Computed values

Crystal, Symmetry, Case, Method, Remark, Result
Au4InSnSb2, I4/mmm, "(1 0 0) surface, 11.3 Å thick film", HSE, -, computed bandgap energy 0.00 eV
Sr3Mg2As4, C2/m, -, r²SCAN, -, crystallographic density D_x 4.238 g/cm3; mean nearest-neighbour (NN) spacing 2.790 Å; lattice constant a 16.38 Å; b lattice parameter 4.435 Å; c-axis lattice parameter 7.109 Å; β (conventional cell) 112.0 deg
Co2Ni, I4/mmm, "(1 0 0) surface, 6.1 Å thick film", r²SCAN, -, work function 4.49 eV
SrPSe3, P2_1/c, "(1 1 0) surface, 9.2 Å thick film", GGA-PBEsol, -, surface energy per unit area 0.50 J m-2
Pt7Cu, Fm-3m, "Zr substituting for Cu, 1 in 4", HISS, doubtful, density of states within about 0.4 eV of the Fermi energy 0.749 states/eV per atom
TiNiSi4, C2/m, "Ni_{Ti}^0 defect, 36-atom supercell, referenced to the pure elements", GGA-PBEsol, -, formation enthalpy 1.94 eV
CuSbF6, Fm-3m, "Cu_{Sb}^0 defect, supercell size: 32 atoms", GGA-PBEsol, -, density of states within about 0.4 eV of the Fermi energy 0.332 states/eV per atom; DOS spin polarization near E_F -31.93 %; total spin magnetic moment of the cell 1.092 μB; largest local spin magnetic moment μ_spin 0.498 μB
Au2SbTe, R-3m, -, r²SCAN, -, volume 23.6 Å3/atom
okayamalite (Ca2B2SiO7), -, "(1 0 0) surface, 10.6 Å thick film", DFT-LDA, doubtful: it includes the strain energy of another functional's geometry, surface energy per unit area 1.11 J m-2
Rb2PdSSe, Imm2, -, GGA-PBEsol, -, computed largest energy gap near the Fermi level 0.939 eV; computed energy separation between the highest filled and lowest empty states 0.939 eV
Fe2CoNi, Cm, "neutral Ni vacancy, 36-atom cell", r²SCAN+rVV10, -, largest local spin magnetic moment μ_spin 2.920 μB
hexagonal BN, -, "Ga_{B} defect, 3.12% Ga doping", r²SCAN+rVV10, -, "lattice constant a 2.513 Å; c-axis lattice parameter 6.634 Å; ⟨d_NN⟩ (dopant site, 3-fold coordination) 1.784 Å; volumetric strain based on volume per atom 2.678 %"
In6P3AsSb2, Pm, "Si_{P} defect (site 2 of 3), sublattice concentration 1/6", GGA-PBEsol, -, computed energy separation between the highest filled and lowest empty states 0.000 eV
hcp Co, -, "Ga_{Co} defect, sublattice concentration 1/36", r²SCAN+rVV10, -, density of states within about 0.4 eV of the Fermi energy 0.834 states/eV per atom; DOS spin polarization near E_F -66.05 %; largest local spin magnetic moment μ_spin 1.837 μB
Au6AgIn3, P2_1/m, "(0 0 1) surface, 10.1 Å thick film", HSE, -, work function 4.23 eV
ScAlN2, Pmc21, -, PET-OMAD-S (machine-learned potential), -, G_H 57.87 GPa; Hill-averaged Young's modulus 152.3 GPa; Poisson's ratio ν_H in the Hill approximation 0.316; aggregate compressional wave velocity V_P 7.734 km s⁻¹; polycrystalline transverse sound velocity 4.016 km s⁻¹; Debye temperature derived from elastic moduli 591.8 K
L12 Fe3Ga, -, "Au_{Fe} defect, sublattice concentration 1/24", r²SCAN, -, density of states within about 0.4 eV of the Fermi energy 0.469 states/eV per atom; DOS spin polarization near E_F -40.46 %; total spin magnetic moment of the cell 56.94 μB; largest local spin magnetic moment μ_spin 2.692 μB
Ba6O5F, C2/m, "(0 1 0) surface, 17.4 Å thick film", r²SCAN, -, surface energy per unit area 0.93 J m-2
Cu3BiSe4, Pmn21, "(010) surface, 13.7 Å film", r²SCAN, -, density of states within about 0.2 eV of the Fermi energy 0.737 states/eV per atom
TiP2O6F2, P-3m1, "sheet, 2 layers", HSE06+D3, -, valence band maximum below the vacuum level 9.09 eV
Au2AgIn2Sn, P-4m2, "Ni substituting for Au, 1 in 8", r²SCAN, -, substitution energy 0.31 eV
RuNi6Zn, P4/mmm, "V_{Ru}^0 defect, supercell size: 32 atoms", MS-B86bl, -, density of states within about 0.4 eV of the Fermi energy 0.902 states/eV per atom; DOS spin polarization near E_F -17.15 %; total spin magnetic moment of the cell 16.33 μB; largest local spin magnetic moment μ_spin 1.338 μB
ordered In0.125Ga0.625Al0.25N, Cm, "P_{N} defect (site 1 of 8), sublattice concentration 1/16", HSE, -, computed largest energy gap near the Fermi level 2.261 eV; computed energy separation between the highest filled and lowest empty states 2.261 eV
Al7As4Sb3, Imm2, "V_{Al}^0 defect (site 1 of 4), supercell size: 28 atoms", r²SCAN, doubtful, total spin magnetic moment of the cell 0.406 μB; largest local spin magnetic moment μ_spin 0.125 μB
Bi7SbS12, Pm, -, PET-OMAD-S+D3(BJ) (machine-learned potential), -, bulk elastic modulus 50 GPa
LaAuGe, P-6m2, "(11-20) surface, 8.8 Å thick film", HSE, -, density of states within about 0.2 eV of the Fermi energy 0.474 states/eV per atom
PdCuGaO4, Imma, "V_{Cu}^0 defect, supercell size: 28 atoms", HSE, doubtful, computed largest energy gap near the Fermi level 0.358 eV
Sc6GeS5, C2/m, -, HSE12s, -, density of states within about 0.4 eV of the Fermi energy 0.368 states/eV per atom
Rb2TiBr4I2, C2/m, "(1 1 0) surface, 12.4 Å thick film", SCAN+rVV10, -, valence band maximum below the vacuum level 6.14 eV
ordered Zr0.5Ti1.5Ge, I4mm, -, GGA-PBEsol, -, c33 283.6 GPa; c44 78.56 GPa; Poisson's ratio ν_H in the Hill approximation 0.299
pyrite-type ZnO2, -, "Ga_{Zn} defect, sublattice concentration 1/16", r²SCAN, -, "lattice constant a 4.873 Å; ⟨d_NN⟩ (dopant site, 6-fold coordination) 2.002 Å; volumetric strain based on volume per atom 0.021 %"
Mg8In3, C2/m, -, MACE-MPA-0 (machine-learned potential), -, ΔH_f -0.07 eV atom⁻¹